Relaxed structures from a DFT study of these cases:
- an O vacancy with added H near the interface of Al2O3 on Ga-terminated GaAs(001)
- an O vacancy near the interface of Al2O3 on Ga-terminated GaAs(001)

They can include metastable forms and reference structures, such as a clean host or a free molecule. Learned potentials proposed many of the starting structures, and made any amorphous part.

A periodic cell (Al56As48Ga56H3O95, net moment 1 μB), relaxed in r2SCAN:
258
Lattice="11.3358 0 0 0 11.3358 0 -0.0466 0.1965 31.2178" pbc="T T T"
Ga 8.681 8.719 0.142
Ga 8.171 2.773 0.249
Ga 2.644 8.817 0.234
O 1.765 4.133 0.256
Ga 5.8 5.557 0.302
Ga 0.173 11.24 0.311
Ga 5.289 0.518 0.52
Ga 2.883 2.948 0.999
As 9.832 4.316 1.377
As 1.285 7.17 1.472
As 7.079 7.299 1.491
As 4.122 10.092 1.725
As 9.911 10.072 1.737
As 1.355 1.358 1.91
As 6.992 1.5 1.896
As 4.393 4.488 1.959
Ga 8.474 5.766 2.9
Ga 11.23 2.988 2.976
Ga 2.704 5.866 3.034
Ga 5.628 8.634 3.001
Ga 11.315 8.551 3.038
Ga 8.469 0.062 3.19
Ga 2.795 0.04 3.3
Ga 5.716 3.003 3.329
As 1.337 4.366 4.446
As 9.864 7.144 4.439
As 9.862 1.582 4.504
As 4.174 7.251 4.462
As 7.015 9.981 4.534
As 4.216 1.537 4.613
As 7.152 4.463 4.569
As 1.332 9.944 4.581
Ga 11.265 0.115 5.907
Ga 2.742 2.966 5.934
Ga 5.599 5.825 5.888
Ga 11.275 5.765 5.897
Ga 8.456 8.55 5.903
Ga 5.634 0.096 5.977
Ga 8.483 2.97 5.967
Ga 2.792 8.594 5.972
As 1.344 1.515 7.348
As 4.196 4.385 7.315
As 1.354 7.171 7.349
As 9.857 10.012 7.313
As 7.049 1.542 7.358
As 9.888 4.366 7.375
As 7.014 7.188 7.355
As 4.195 10.023 7.377
Ga 8.46 0.094 8.747
Ga 2.764 0.098 8.78
Ga 11.267 2.921 8.78
Ga 5.595 2.953 8.754
Ga 2.785 5.775 8.759
Ga 8.427 5.758 8.772
Ga 5.61 8.609 8.787
Ga 11.277 8.614 8.76
As 1.366 4.344 10.139
As 4.193 1.517 10.167
As 9.853 1.49 10.197
As 7.012 4.343 10.202
As 4.175 7.203 10.195
As 9.837 7.198 10.161
As 1.354 10.014 10.214
As 7.044 10.034 10.162
Ga 11.285 5.772 11.534
Ga 5.628 0.099 11.583
Ga 2.742 2.919 11.565
Ga 8.398 2.871 11.625
Ga 5.598 5.796 11.614
Ga 8.428 8.612 11.602
Ga 11.275 0.098 11.651
Ga 2.766 8.596 11.674
As 4.137 4.347 12.936
As 9.888 4.321 12.906
As 1.362 1.541 13.038
As 1.312 7.128 13.029
As 6.98 7.257 13.027
As 4.249 10.04 13.021
As 9.858 9.982 13.042
As 6.983 1.464 13.087
Ga 8.478 5.761 14.243
Ga 2.869 0.158 14.428
Ga 5.47 2.946 14.402
Ga 11.262 2.994 14.444
Ga 2.754 5.696 14.44
Ga 11.278 8.575 14.492
Ga 8.412 11.316 14.504
Ga 5.539 8.615 14.59
As 6.973 4.445 15.556
As 1.548 9.96 15.745
As 9.852 1.496 15.787
As 9.814 7.041 15.82
As 3.99 7.193 15.853
As 4.096 1.639 15.966
As 1.337 4.32 15.953
As 7.068 9.952 16.084
Ga 8.195 2.898 16.897
Ga 0.191 0.179 16.978
Ga 5.602 5.828 17.038
Ga 5.787 0.397 17.225
Ga 0.133 5.979 17.35
Ga 8.197 8.016 17.368
Ga 2.35 2.698 17.602
Ga 2.582 8.601 17.691
O 6.965 1.774 17.865
O 6.636 7.168 17.929
O 0.858 7.694 17.896
H 5.009 4.748 17.994
O 1.254 1.225 18.168
O 8.667 3.706 18.448
O 11.116 10.407 18.417
O 4.273 8.41 18.559
O 4.738 11.253 18.674
O 11.211 5.066 18.923
O 9.405 8.006 18.867
Al 11.079 8.708 18.86
O 2.831 3.863 18.951
O 2.267 9.995 19.151
Al 7.502 2.393 19.505
Al 5.792 7.604 19.542
Al 1.057 11.285 19.575
Al 10.005 3.815 19.671
Al 3.974 9.758 19.716
Al 5.165 0.775 20.123
O 6.354 3.764 20.068
Al 4.355 4.026 20.078
Al 1.347 4.732 20.142
O 9.121 2.208 20.225
O 4.848 6.075 20.166
O 6.879 0.73 20.307
O 0.322 3.126 20.294
O 1.785 6.585 20.273
O 7.333 6.855 20.363
O 6.036 9.301 20.363
Al 8.861 7.658 20.597
O -0.02 8.613 20.623
O 4.316 2.217 20.694
Al 7.257 5.15 20.813
O 10.86 11.241 20.785
O 9.032 4.772 20.899
O 1.819 0.875 20.987
Al 3.389 6.712 20.979
O 3.722 8.467 21.056
O 3.028 4.621 21.215
O 8.714 9.323 21.16
Al 7.293 10.456 21.212
O 4.219 10.995 21.162
Al 9.691 1.079 21.353
Al 0.477 7.032 21.451
Al 0.851 2.199 21.656
O 0.34 5.198 21.686
Al 10.393 9.771 21.679
Al 3.332 1.207 21.846
O 9.917 7.005 21.928
O 8.519 0.201 22.236
Al 4.852 9.341 22.163
Al 10.012 5.203 22.422
O 6.755 5.226 22.515
O 10.708 1.863 22.587
O 2.148 2.715 22.782
O 3.467 6.508 22.832
O 6.355 10.34 22.815
O 5.772 7.908 22.866
Al 2.938 4.478 22.982
O 1.048 7.646 23.06
O 6.676 2.139 23.25
Al 5.335 6.19 23.255
O 9.01 3.85 23.391
O 10.81 9.758 23.384
O 3.998 0.849 23.454
Al 7.212 3.814 23.515
O 4.605 4.344 23.522
O 3.583 9.44 23.52
Al 7.656 0.224 23.793
Al 2.678 7.868 23.77
Al 9.817 2.41 24.02
O 10.786 5.692 24.039
Al 10.901 7.474 24.145
Al 6.76 8.866 24.08
O 1.486 0.708 24.279
Al 5.354 1.628 24.26
O 8.137 9.971 24.521
Al 3.088 10.934 24.488
Al 1.546 2.551 24.621
O 2.068 4.4 24.559
Al 0.416 10.655 24.578
O 8.764 1.294 24.84
H 7.116 7.465 24.787
O 9.253 7.629 24.821
O 11.153 3.005 24.983
O 5.13 6.261 25.009
O 6.429 0.504 25.217
O 6.759 4.235 25.153
O 1.856 9.824 25.212
Al 4.938 4.463 25.325
O 4.668 2.664 25.484
Al 10.863 4.709 25.453
O 2.422 7.18 25.465
Al 9.481 9.312 25.469
O 5.722 9.102 25.574
O -0.029 8.235 25.731
O 10.535 10.773 25.837
Al 2.265 5.447 26.011
O 3.979 11.473 25.979
Al 5.917 7.36 26.141
Al 1.565 8.504 26.33
Al 7.799 1.151 26.432
O 2.034 2.323 26.396
O 9.391 5.062 26.376
Al 5.57 10.607 26.431
Al 8.955 7.036 26.526
Al 3.718 1.8 26.631
Al 7.56 4.557 26.698
O 3.765 4.832 26.668
O 0.653 5.186 26.747
O 7.323 6.446 26.848
O 7.958 2.789 27.031
O 8.869 8.88 27.095
O 4.712 7.247 27.535
O 6.688 0.207 27.632
Al 10.543 11.07 27.561
O 9.089 0.691 27.84
Al 0.879 2.297 27.789
O 6.083 4.477 27.868
O 2.209 8.999 27.899
O 4.858 9.896 27.949
O 0.717 0.546 28.025
O 10.695 3.151 28.016
O 9.94 6.881 28.02
Al 10.409 5.147 28.128
Al 4.583 5.56 28.224
O 4.357 1.718 28.253
Al 9.031 2.654 28.443
Al 3.895 8.508 28.464
O 11.033 9.695 28.535
Al 9.682 8.53 28.735
O 8.692 4.486 28.849
Al 4.822 11.364 28.846
Al 1.455 10.362 28.937
O 1.87 2.872 29.137
O 3.141 5.399 29.162
Al 7.707 11.473 29.222
Al 7.008 4.895 29.31
O 3.027 11.344 29.375
Al 3.15 1.773 29.568
O 0.155 5.374 29.583
O 5.778 6.117 29.726
O 8.431 9.857 29.72
Al 1.777 4.618 29.789
O 8.304 1.856 29.904
O 6.032 11.496 30.128
O 3.689 8.448 30.163
H 10.825 0.946 30.396
O 9.804 7.737 30.475
O 1.211 10.11 30.725
O 6.901 4.254 30.953
O 3.968 2.022 31.09
Ga 10.886 6.279 31.12

A periodic cell (Al56As48Ga56H3O95, charge +1), relaxed in r2SCAN:
258
Lattice="11.3358 0 0 0 11.3358 0 -0.0466 0.1965 31.2178" pbc="T T T"
Ga 8.668 8.714 0.167
Ga 2.591 8.824 0.223
Ga 8.183 2.765 0.29
Ga 0.132 11.275 0.291
Ga 5.707 5.46 0.376
Ga 5.285 0.496 0.486
Ga 2.952 3.038 0.874
As 9.825 4.324 1.396
As 7.027 7.276 1.442
As 1.275 7.166 1.479
As 4.098 10.09 1.685
As 9.907 10.082 1.733
As 1.355 1.48 1.783
As 6.972 1.476 1.888
As 4.387 4.443 2.093
Ga 8.443 5.78 2.909
Ga 11.225 2.998 3.008
Ga 5.604 8.634 2.99
Ga 2.689 5.878 3.087
Ga 11.304 8.557 3.052
Ga 2.761 0.109 3.216
Ga 8.459 0.058 3.201
Ga 5.735 2.95 3.403
As 9.842 7.156 4.439
As 9.853 1.585 4.506
As 1.319 4.376 4.476
As 4.167 7.273 4.476
As 1.328 9.998 4.538
As 6.996 9.976 4.527
As 4.187 1.516 4.624
As 7.155 4.466 4.588
Ga 11.261 0.125 5.917
Ga 5.591 5.832 5.907
Ga 11.252 5.78 5.916
Ga 8.438 8.56 5.915
Ga 5.615 0.086 5.989
Ga 2.734 2.969 5.954
Ga 8.492 2.982 5.989
Ga 2.776 8.642 5.961
As 4.183 4.396 7.329
As 1.342 7.204 7.34
As 9.846 10.024 7.318
As 1.332 1.525 7.366
As 7.035 1.549 7.358
As 9.883 4.38 7.401
As 7.005 7.199 7.372
As 4.184 10.031 7.399
Ga 2.758 0.114 8.797
Ga 8.449 0.108 8.753
Ga 11.264 2.936 8.802
Ga 5.588 2.963 8.762
Ga 2.766 5.799 8.76
Ga 8.42 5.772 8.79
Ga 5.601 8.618 8.806
Ga 11.267 8.629 8.769
As 4.184 1.54 10.189
As 9.841 1.504 10.212
As 1.353 4.371 10.165
As 7.002 4.356 10.216
As 4.165 7.21 10.21
As 9.832 7.214 10.182
As 1.348 10.026 10.228
As 7.036 10.051 10.183
Ga 5.623 0.124 11.596
Ga 2.737 2.948 11.579
Ga 8.391 2.891 11.629
Ga 5.59 5.806 11.62
Ga 11.267 5.79 11.564
Ga 8.423 8.628 11.615
Ga 11.271 0.114 11.65
Ga 2.76 8.607 11.676
As 9.854 4.342 12.949
As 4.132 4.373 12.972
As 6.972 7.265 13.049
As 4.24 10.058 13.034
As 6.973 1.5 13.112
As 1.356 1.559 13.05
As 1.31 7.149 13.058
As 9.862 9.998 13.055
Ga 8.432 5.766 14.292
Ga 2.847 0.162 14.421
Ga 5.463 2.976 14.428
Ga 11.252 3.004 14.441
Ga 2.749 5.723 14.456
Ga 11.284 8.602 14.503
Ga 8.425 11.355 14.482
Ga 5.553 8.649 14.576
As 6.912 4.481 15.672
As 9.845 1.52 15.813
As 9.821 7.045 15.839
As 1.562 9.972 15.783
As 4.011 7.224 15.889
As 4.1 1.624 15.981
As 1.35 4.317 15.964
As 7.101 9.975 16.065
Ga 8.176 2.901 16.91
Ga 0.195 0.195 16.965
Ga 5.789 0.365 17.203
Ga 5.599 5.935 17.152
Ga 0.149 5.963 17.336
Ga 8.226 8.07 17.355
Ga 2.374 2.681 17.565
Ga 2.664 8.505 17.656
O 6.941 1.769 17.907
O 0.92 7.657 17.909
O 6.661 7.285 18.009
O 1.267 1.236 18.187
H 4.987 5.107 18.363
O 11.145 10.419 18.424
O 8.668 3.691 18.489
O 4.789 11.108 18.672
O 9.468 8.041 18.847
O 4.246 8.223 18.82
Al 11.148 8.715 18.809
O 11.273 5.052 18.944
O 2.855 3.781 19
O 2.272 9.97 19.207
Al 7.537 2.393 19.51
Al 1.096 11.3 19.548
Al 10.054 3.813 19.668
Al 5.92 7.639 19.683
Al 3.921 9.683 19.82
Al 5.244 0.663 20.072
Al 4.327 3.808 20.131
O 6.347 3.762 20.109
Al 1.408 4.722 20.144
O 6.943 0.7 20.32
O 9.151 2.239 20.274
O 1.875 6.585 20.294
O 7.489 6.84 20.349
O 0.358 3.136 20.367
O 6.101 9.271 20.519
Al 8.98 7.682 20.564
O -0.02 8.573 20.597
O 4.38 2.095 20.684
Al 7.333 5.142 20.79
O 5.109 6.336 20.83
O 10.923 11.258 20.778
O 9.121 4.809 20.887
O 1.866 0.875 21.028
Al 3.421 6.823 21.074
O 3.117 4.619 21.241
O 8.765 9.331 21.165
Al 7.372 10.476 21.238
O 4.306 10.95 21.184
O 3.675 8.563 21.28
Al 9.776 1.108 21.361
Al 0.561 7.043 21.439
Al 10.437 9.792 21.613
Al 0.933 2.216 21.713
O 0.398 5.24 21.72
Al 3.416 1.073 21.805
O 9.946 7.068 22.029
O 8.597 0.233 22.232
Al 5.003 9.317 22.271
Al 10.049 5.199 22.411
O 6.915 5.188 22.516
O 10.803 1.803 22.642
O 2.143 2.812 22.872
Al 5.413 6.191 22.873
O 3.42 6.574 22.941
O 6.483 10.357 22.866
Al 2.912 4.591 23.05
O 1.007 7.689 23.047
O 6.062 7.898 22.99
O 6.715 2.111 23.26
O 9.093 3.805 23.346
O 10.761 9.71 23.347
O 4 0.798 23.438
Al 7.318 3.783 23.506
O 4.649 4.471 23.465
O 3.77 9.399 23.69
Al 7.705 0.342 23.765
Al 10.636 7.581 23.849
Al 2.58 7.975 23.835
Al 9.904 2.413 24.037
O 10.646 5.794 24.044
Al 7.163 8.875 24.047
Al 5.368 1.55 24.221
O 1.539 0.682 24.329
Al 0.4 10.68 24.481
Al 3.088 10.885 24.493
O 8.809 7.808 24.645
O 8.276 10.184 24.563
Al 1.595 2.633 24.653
O 2.077 4.478 24.682
O 8.794 1.374 24.86
O 11.197 3.06 25.004
O 5.248 6.42 24.963
H 4.304 6.647 25.043
O 1.756 9.627 24.991
O 6.815 4.272 25.12
O 6.448 0.494 25.211
Al 5.032 4.388 25.209
O 4.66 2.624 25.386
Al 10.896 4.783 25.418
Al 9.504 9.381 25.501
O 2.382 7.157 25.556
O 11.019 8.12 25.607
O 6.15 8.986 25.599
O 10.637 10.764 25.842
O 4.01 11.402 25.95
O 9.389 5.115 26.33
Al 2.285 5.435 26.334
Al 5.941 7.402 26.342
Al 1.335 8.436 26.266
Al 7.811 1.142 26.428
O 2.069 2.328 26.407
Al 5.665 10.535 26.372
O 3.952 4.862 26.489
Al 9.014 7.085 26.481
Al 3.743 1.752 26.579
Al 7.606 4.57 26.71
O 7.363 6.504 26.729
O 0.566 5.195 26.802
O 7.925 2.782 27.02
O 8.877 8.896 27.083
O 4.693 7.257 27.555
Al 10.549 11.091 27.569
O 6.683 11.502 27.616
O 9.077 0.681 27.81
Al 0.861 2.307 27.774
O 6.091 4.54 27.788
O 2.111 9.046 27.751
O 4.85 9.841 27.85
O 0.711 0.566 28.027
O 10.661 3.144 28.02
O 9.925 6.904 28.015
Al 10.372 5.159 28.112
Al 4.513 5.532 28.129
O 4.39 1.719 28.194
Al 8.996 2.659 28.438
O 2.711 5.567 28.369
Al 3.761 8.538 28.375
O 11.022 9.692 28.504
O 8.591 4.51 28.759
Al 9.658 8.549 28.765
Al 4.858 11.338 28.757
Al 1.444 10.373 28.914
O 1.899 2.902 29.078
Al 7.701 11.46 29.23
Al 6.887 4.803 29.323
O 3.048 11.329 29.269
Al 3.165 1.758 29.511
Al 1.746 4.709 29.548
O 0.072 5.324 29.607
O 8.43 9.841 29.701
O 5.414 5.807 29.753
O 8.267 1.862 29.886
O 3.504 8.425 30.049
O 6.023 11.456 30.083
H 10.749 0.923 30.346
O 9.795 7.741 30.476
O 1.202 10.166 30.695
O 3.997 2.018 31.018
O 6.923 4.267 30.98
O 2.285 4.626 31.143
Ga 10.862 6.289 31.15

A periodic cell (Al56As48Ga56H3O95, net moment 1 μB), relaxed in r2SCAN:
258
Lattice="11.3358 0 0 0 11.3358 0 -0.0466 0.1965 31.2178" pbc="T T T"
Ga 8.649 8.708 0.185
Ga 8.16 2.759 0.264
O 1.732 4.092 0.284
Ga 5.789 5.495 0.331
Ga 2.534 8.836 0.262
Ga 0.108 11.269 0.326
Ga 5.267 0.487 0.534
Ga 2.862 2.914 1.03
As 9.809 4.297 1.39
As 1.252 7.155 1.491
As 7.051 7.266 1.482
As 4.089 10.061 1.711
As 9.882 10.073 1.749
As 1.33 1.33 1.924
As 6.975 1.477 1.885
As 4.375 4.454 1.976
Ga 8.451 5.741 2.926
Ga 11.215 2.966 3.003
Ga 5.598 8.607 3.009
Ga 2.696 5.855 3.056
Ga 11.289 8.543 3.063
Ga 8.447 0.054 3.215
Ga 5.707 2.974 3.349
Ga 2.779 11.347 3.312
As 1.329 4.352 4.446
As 9.847 7.126 4.441
As 9.848 1.565 4.52
As 4.165 7.232 4.476
As 6.995 9.959 4.525
As 4.206 1.509 4.611
As 7.139 4.438 4.584
As 1.32 9.923 4.594
Ga 11.258 0.097 5.925
Ga 2.739 2.949 5.931
Ga 11.268 5.748 5.903
Ga 5.59 5.803 5.908
Ga 8.441 8.536 5.904
Ga 5.624 0.074 5.985
Ga 8.476 2.95 5.99
Ga 2.782 8.573 5.989
As 1.348 1.502 7.341
As 4.189 4.36 7.32
As 9.85 9.988 7.314
As 7.043 1.515 7.366
As 9.89 4.351 7.377
As 1.349 7.147 7.356
As 7.014 7.174 7.353
As 4.195 10.001 7.379
Ga 2.765 0.081 8.771
Ga 8.463 0.071 8.752
Ga 5.593 2.932 8.758
Ga 11.276 2.905 8.775
Ga 8.43 5.744 8.767
Ga 2.783 5.752 8.765
Ga 5.618 8.593 8.787
Ga 11.278 8.596 8.762
As 4.197 1.488 10.171
As 9.869 1.471 10.183
As 1.368 4.324 10.155
As 7.019 4.33 10.19
As 4.186 7.183 10.185
As 9.848 7.175 10.166
As 1.361 10.002 10.205
As 7.053 10.013 10.177
Ga 11.287 5.752 11.545
Ga 5.641 0.084 11.589
Ga 11.286 0.084 11.631
Ga 8.405 2.847 11.59
Ga 2.748 2.885 11.56
Ga 5.606 5.775 11.589
Ga 2.783 8.582 11.643
Ga 8.45 8.589 11.602
As 4.159 4.311 12.922
As 9.887 4.288 12.913
As 1.336 7.129 13.018
As 6.997 7.223 13.022
As 4.256 10.022 13.028
As 9.881 9.974 13.042
As 1.369 1.51 13.051
As 7.004 1.462 13.082
Ga 8.475 5.721 14.237
Ga 2.889 0.143 14.426
Ga 5.478 2.913 14.391
Ga 11.268 2.966 14.436
Ga 2.731 5.628 14.367
Ga -0.013 8.583 14.465
Ga 5.611 8.632 14.547
Ga 8.415 11.306 14.474
As 6.986 4.398 15.595
As 4.106 7.07 15.74
As 9.859 1.466 15.796
As 9.833 7.048 15.767
As 1.601 9.939 15.789
As 1.37 4.289 15.949
As 4.099 1.631 15.988
As 7.103 9.953 16.092
Ga 8.171 2.815 16.91
Ga 0.191 0.147 16.974
Ga 5.658 5.795 17.074
Ga 5.743 0.342 17.212
Ga 0.119 5.953 17.229
Ga 8.27 8.028 17.344
Ga 2.775 8.284 17.388
Ga 2.337 2.658 17.622
O 6.913 1.739 17.929
O 6.664 7.209 17.913
O 0.992 7.594 17.873
H 4.962 4.835 18.12
O 1.189 1.229 18.226
O 11.068 10.4 18.416
O 8.602 3.654 18.48
O 4.215 8.356 18.647
O 4.686 11.104 18.663
O 11.181 5.035 18.835
O 9.557 7.957 18.804
Al 11.233 8.697 18.754
O 2.74 3.774 19.131
O 2.071 9.963 19.435
Al 7.464 2.426 19.535
Al 5.929 7.726 19.521
Al 1.013 11.343 19.591
Al 9.903 3.909 19.698
Al 3.736 9.636 19.794
Al 1.262 4.721 19.971
Al 5.202 0.564 20.087
Al 4.369 3.745 20.105
O 6.29 3.761 20.122
O 2.085 6.423 20.203
O 6.9 0.685 20.338
O 5.233 6.225 20.31
O 7.473 7.018 20.332
O 9.038 2.348 20.396
O 0.241 3.213 20.413
Al 9.028 7.696 20.544
O 6.088 9.307 20.499
O 11.296 8.492 20.575
O 4.359 2.027 20.658
Al 7.012 5.362 20.764
O 10.868 11.315 20.764
O 8.98 4.997 20.85
O 1.813 0.932 21.048
Al 3.663 6.552 21.031
O 8.797 9.399 21.015
O 3.757 8.365 21.197
Al 7.376 10.469 21.217
O 4.21 10.879 21.209
Al 0.861 7.104 21.264
Al 9.717 1.154 21.378
O 3.495 4.643 21.359
O 0.264 5.449 21.523
Al 10.433 9.805 21.538
Al 0.889 2.268 21.71
Al 3.38 1.072 21.813
O 8.583 0.215 22.247
O 9.751 7.233 22.221
Al 4.995 9.285 22.175
Al 9.965 5.364 22.339
O 6.768 5.275 22.551
O 10.76 1.847 22.655
O 2.151 2.841 22.826
O 1.225 7.703 22.9
O 6.464 10.332 22.865
O 3.612 6.493 22.964
Al 3.112 4.478 23.079
O 5.972 7.889 23.057
O 6.713 2.144 23.292
O 9.041 3.922 23.338
O 10.862 9.692 23.254
Al 5.422 6.182 23.409
O 4.006 0.882 23.466
Al 7.236 3.845 23.512
O 3.748 9.434 23.621
Al 10.926 7.667 23.657
Al 7.691 0.313 23.769
O 4.718 4.341 23.763
Al 2.776 7.905 23.764
Al 9.834 2.499 24.019
O 10.694 5.896 23.999
Al 6.968 8.925 24.108
H 8.526 6.887 24.179
O 1.509 0.754 24.275
Al 5.369 1.65 24.293
Al 0.39 10.741 24.434
O 8.296 10.065 24.508
Al 3.092 10.923 24.478
Al 1.548 2.645 24.618
O 2.065 4.49 24.567
O 8.8 1.357 24.841
O 8.374 7.596 24.819
O 11.158 3.144 24.97
O 1.744 9.758 25.027
O 6.455 0.467 25.201
O 6.898 4.275 25.185
O 5.355 6.31 25.162
Al 10.863 4.871 25.383
O 2.302 7.225 25.436
O 10.963 8.194 25.43
Al 5.088 4.455 25.544
Al 9.526 9.388 25.529
O 4.782 2.632 25.617
O 6.065 8.996 25.689
O 10.618 10.791 25.807
Al 2.25 5.499 26.021
O 3.989 11.418 25.958
Al 1.311 8.508 26.193
O 9.379 5.209 26.322
Al 7.812 1.145 26.422
O 2.05 2.35 26.379
Al 5.861 7.365 26.432
Al 5.629 10.568 26.432
Al 3.716 1.747 26.641
Al 8.883 7.065 26.649
O 3.737 4.886 26.673
O 0.616 5.29 26.731
Al 7.632 4.553 26.775
O 7.941 2.774 27.024
O 7.286 6.507 27.058
O 8.869 8.876 27.068
Al 10.571 11.143 27.537
O 4.565 7.253 27.61
O 6.729 11.489 27.608
O 2.051 9.034 27.735
O 9.113 0.719 27.788
Al 0.878 2.338 27.773
O 5.992 4.482 27.77
O 4.794 9.867 27.893
O 0.728 0.587 28.008
O 10.679 3.198 27.982
O 9.979 6.942 28.039
Al 10.436 5.192 28.109
O 4.319 1.65 28.27
Al 4.459 5.552 28.287
Al 9.023 2.643 28.423
Al 3.696 8.551 28.398
O 10.993 9.729 28.472
O 8.585 4.52 28.681
Al 9.66 8.582 28.806
Al 1.4 10.356 28.94
Al 4.743 11.292 28.877
O 1.85 2.867 29.138
O 2.973 5.432 29.123
Al 7.669 11.463 29.236
Al 6.908 4.864 29.261
O 2.966 11.304 29.369
Al 3.103 1.739 29.586
O 0.08 5.342 29.611
O 5.632 6.011 29.724
O 8.424 9.848 29.699
Al 1.695 4.594 29.834
O 8.275 1.851 29.866
O 3.459 8.527 30.069
O 5.997 11.445 30.107
H 10.778 0.971 30.388
O 9.788 7.756 30.488
O 1.109 10.119 30.708
O 6.907 4.235 30.896
O 3.945 1.99 31.083
Ga 10.845 6.276 31.172
